crystal & case & functional & remark & result \\
\hline
H-adatom-decorated Re_Mo in isolated 1L 2H-MoTe$_2$ & - & HSE06 & the same atoms are lower as another defect; such values missed their lab check & transition level above valence band (+2/+1) 0.11 eV; transition level below conduction band (+2/+1) 1.46 eV; transition level relative to the vacuum level (+2/+1) -5.11 eV; transition level above valence band (+1/0) 0.70 eV; transition level below conduction band (+1/0) 0.87 eV; transition level relative to the vacuum level (+1/0) -4.51 eV \\
amorphous InGaZnO_x (In/Ga/Zn molar ratio 2/1/1) & Ga atom (bonded to 5 O; 3.66 Å from the defect) at an O vacancy (charge 0; the missing O was bonded to 1 In, 1 Ga and 2 Zn; nearest metals In at 1.5 Å, Ga at 1.8 Å, Zn at 1.8 Å, Zn at 2.8 Å and Ga at 3.7 Å) & LAK on r²SCAN geometries & such values missed their lab check; a learned potential made the glass & quadrupole coupling C_Q of ⁷¹Ga 6.2 MHz \\
N-for-O substitution in amorphous Ga-Zn oxide with 2 Ga to every 1 Zn & at the position of a host O atom formerly bound to Ga (1.84 Å), Ga (1.86 Å) and Ga (1.89 Å) & DD-PBE0 & a learned potential made the glass; not checked against measurements, and a related check on crystals missed; a single hole may be bound too weakly; one site in one model & transition level below conduction band (+1/0) 2.02 eV; transition level below conduction band (0/-1) 1.60 eV; transition level above valence band (+1/0) 2.15 eV; transition level above valence band (0/-1) 2.58 eV \\
P substituting for Al at the coincidence interface of RuAl(110) with Ti-terminated TiN(111) & one solute atom per 1.64 nm², matched at 13:21 surface cells, rotated by 11.3°, TiN strained by 1.7% and -1.2% & r2SCAN & not checked against measurements; an idealized interface, with no sites tried inside the TiN; the conductor would break within itself first & free-surface segregation energy from a substitutional site in bulk RuAl (negative if bound) (solute on the RuAl fracture surface) -0.66 eV \\